1. PtTcP8F24(111) surface in P-43m: r2SCAN+rVV10 (remark: perhaps lowered by a distortion) surface formation energy 0.12 J/m²
2. NaCdAs7O18(10-14) surface in R3m: r2SCAN+rVV10 (remark: may be polar) surface formation energy 1.04 J/m²
3. Li2InGaTe4(100) surface in I-4: r2SCAN+rVV10 surface formation energy 0.54 J/m²
4. CaSb2O4(100) surface in P42/mbc: DFT-r2SCAN surface formation energy 0.47 J/m²
5. ZnReSiO2N2(110) surface in P-4m2: DFT-r2SCAN surface formation energy 1.41 J/m²
6. ZrGaAl2(221) surface in P4/mmm: DFT-r2SCAN surface formation energy 1.21 J/m²
7. Ba2Pt3Ag8Cd6 in R-3m, (11-20) surface: DFT-r2SCAN surface formation energy 0.81 J/m²
8. B2 FeRh in Pm-3m, (110) surface: DFT-r2SCAN surface formation energy 2.10 J/m²
9. ordered In0.5Ga0.5As(110) surface in Pca21: r2SCAN+rVV10 surface formation energy 0.75 J/m²
10. CsC8Te in P21/c, (100) surface: r2SCAN+rVV10 surface formation energy 0.11 J/m²
11. Ti2CBi(0001) surface in R-3m: r2SCAN+rVV10 surface formation energy 0.94 J/m²
12. YCuF4(211) surface in I41/a: DFT-r2SCAN (remark: perhaps lowered by a distortion) surface formation energy 0.42 J/m²
13. Mo2P(010) surface in Pnma: DFT-r2SCAN surface formation energy 2.32 J/m²
14. Pd9Ge2Si2Te4 in Cm, (001) surface: DFT-r2SCAN surface formation energy 0.07 J/m²
15. BaLaSc6Au8Ge8(0001) surface in P3: DFT-r2SCAN surface formation energy 0.91 J/m²
16. TaW3N6(010) surface in Pmn21: DFT-r2SCAN surface formation energy 1.45 J/m²
17. Nb3Al2C(110) surface in P4132: r2SCAN+rVV10 surface formation energy 2.63 J/m²
18. CoAlSi(331) surface in F-43m, non-spin-polarized: DFT-r2SCAN surface formation energy 1.81 J/m²
19. Mg10Sb2Te7(131) surface in C2: r2SCAN+rVV10 surface formation energy 0.49 J/m²
20. Cu3ZnRuIr3Te16 in R-3, (10-11) surface: r2SCAN+rVV10 surface formation energy 0.65 J/m²
21. TiFeIrGa(111) surface in F-43m: r2SCAN+rVV10 (remark: may be polar) surface formation energy 2.47 J/m²
22. BiW2S4Cl2F(1-10) surface in P1: DFT-r2SCAN (remark: perhaps lowered by a distortion) surface formation energy 0.97 J/m²
23. Re2Ga3(103) surface in I4/mmm: r2SCAN+rVV10 (remark: perhaps lowered by a distortion) surface formation energy 1.60 J/m²
24. CuAlO2 in P41212, (110) surface: DFT-r2SCAN surface formation energy 1.00 J/m²
25. CsRh4Ge3(001) surface in P4/mmm: DFT-PBEsol surface formation energy 0.32 J/m²
26. Y2MnIr5B2 in P4/mbm, (201) surface: DFT-r2SCAN surface formation energy 1.96 J/m²
27. NaBiMo2O8 in I-4, (123) surface: r2SCAN+rVV10 surface formation energy 0.65 J/m²
28. Ca6Sn2O(110) surface in Fm-3m: DFT-r2SCAN surface formation energy 0.72 J/m²
29. Hf4CN in R-3m, (01-12) surface: DFT-r2SCAN surface formation energy 2.22 J/m²
30. TaIr2(012) surface in Pnma: DFT (LDA) surface formation energy 3.16 J/m²
31. Ca12IrPb4 in Im-3m, (100) surface: DFT-r2SCAN surface formation energy 0.62 J/m²
32. ZrNbC2(20-21) surface in P63/mmc: DFT-r2SCAN surface formation energy 2.49 J/m²